Computed values

Within DFT (PBEsol), Li2CdSn (space group F-43m) is found to have a lowest Γ-point phonon frequency excluding acoustic modes (imaginary reported as negative) of 128.3 cm^-1.

Fe₄CoRh (space group F4̄3m) was studied in SevenNet-l3i5 (machine-learned potential), where its lowest Γ-point phonon frequency excluding acoustic modes (imaginary reported as negative) equals -42.83 cm^-1.

Within MACE-MPA-0 (machine-learned potential), V₃Mn₃Ge₂ (space group Pmm2) is found to have a lowest Γ-point phonon frequency excluding acoustic modes (imaginary reported as negative) of 93.39 cm^-1.

Within DFT (PBEsol), AgLuS₂ (space group R3̄m) is found to have a lowest Γ-point phonon frequency excluding acoustic modes (imaginary reported as negative) of 40.93 cm^-1.

GeTi₂C₂Sn (space group I4̄m2) was studied in PET-OMat-S (machine-learned potential), where its lowest Γ-point phonon frequency excluding acoustic modes (imaginary reported as negative) equals -38.64 cm^-1.

Be₂Br₃I (space group Cm) was studied in MACE-MPA-0+D3(BJ) (machine-learned potential), where its lowest Γ-point phonon frequency excluding acoustic modes (imaginary reported as negative) equals 48.04 cm^-1.

Within hybrid DFT (HSE06), V₄Mn (space group I4/m) is found to have a lowest Γ-point phonon frequency excluding acoustic modes (imaginary reported as negative) of 214.1 cm^-1.

Ca₂Ag₃Ga (space group R3̄m) was studied in SevenNet-l3i5 (machine-learned potential), where its lowest Γ-point phonon frequency excluding acoustic modes (imaginary reported as negative) equals 54.19 cm^-1.

TiCoNiCu (space group Pmmm) was studied in EAM (force field) (remark: doubtful: it relaxed to a cell whose proportions differ from the given one's by over 8%), where its lowest Γ-point phonon frequency excluding acoustic modes (imaginary reported as negative) equals 160.4 cm^-1.

Within DFT (PBEsol), MoPd₅Si₄ (space group P4/mmm) is found to have a lowest Γ-point phonon frequency excluding acoustic modes (imaginary reported as negative) of 37.93 cm^-1.

Within hybrid DFT (HSE06), Fr₃RbAg₄ (space group Pmmm) is found to have a lowest Γ-point phonon frequency excluding acoustic modes (imaginary reported as negative) of 17.02 cm^-1.

Within MACE-MPA-0 (machine-learned potential), Ti₇CoCu₈ (space group Pmm2) is found to have a lowest Γ-point phonon frequency excluding acoustic modes (imaginary reported as negative) of 79.06 cm^-1.

Within DFT (PBEsol), Rh₄NiPtAl₆ (space group C2/m) is found to have a lowest Γ-point phonon frequency excluding acoustic modes (imaginary reported as negative) of 68.13 cm^-1.

Pb₂Pt₂SSe₃ (space group P4mm) was studied in BEEF-vdW, where its lowest Γ-point phonon frequency excluding acoustic modes (imaginary reported as negative) equals 11.82 cm^-1.

AgLaPt₂Al₂ (space group P3̄m1) was studied in hybrid DFT (HSE06), where its lowest Γ-point phonon frequency excluding acoustic modes (imaginary reported as negative) equals 78.22 cm^-1.

Within GAM, LaLuCu2O4 (space group P-3m1) is found to have a lowest Γ-point phonon frequency excluding acoustic modes (imaginary reported as negative) of 21.99 cm^-1.

Within MACE-MPA-0 (machine-learned potential), VW₅Sn₂ (space group P4̄m2) is found to have a lowest Γ-point phonon frequency excluding acoustic modes (imaginary reported as negative) of 70.27 cm^-1.

Within PET-OMat-S (machine-learned potential), V₅Pd₂ (space group I4/mmm) is found to have a lowest Γ-point phonon frequency excluding acoustic modes (imaginary reported as negative) of 69.69 cm^-1.

Mg₆CuGa₂ (space group P6̄2m) was studied in hybrid DFT (HSE06), where its lowest Γ-point phonon frequency excluding acoustic modes (imaginary reported as negative) equals 68.21 cm^-1.

Within SevenNet-0 (machine-learned potential), Zn₄GeSTe₄ (space group I4mm) (remark: doubtful: it relaxed to a cell whose proportions differ from the given one's by over 8%) is found to have a lowest Γ-point phonon frequency excluding acoustic modes (imaginary reported as negative) of -133.9 cm^-1.

LiRhSi₂ (space group P4/nmm) was studied in SevenNet-l3i5 (machine-learned potential), where its lowest Γ-point phonon frequency excluding acoustic modes (imaginary reported as negative) equals 84.17 cm^-1.

ScAuLiAl (space group F4̄3m) was studied in hybrid DFT (HSE06), where its lowest Γ-point phonon frequency excluding acoustic modes (imaginary reported as negative) equals 176.2 cm^-1.

ZnHgSSe (space group P3m1) was studied in DFT (r2SCAN), where its lowest Γ-point phonon frequency excluding acoustic modes (imaginary reported as negative) equals 34.63 cm^-1.

FrKLaAgCl₆ (space group F4̄3m) was studied in PET-MAD-S 1.6 (machine-learned potential), where its lowest Γ-point phonon frequency excluding acoustic modes (imaginary reported as negative) equals -56.30 cm^-1.